{"compound": "SnTe10Zr", "space_group": "Amm2, no. 38", "method": "PET-OMat-S (machine-learned potential)", "remark": "doubtful: it includes the strain energy of another functional's geometry", "energy of mixing from ZrTe5 and SnTe5 in the Cmcm structure [meV/atom]": 12.53}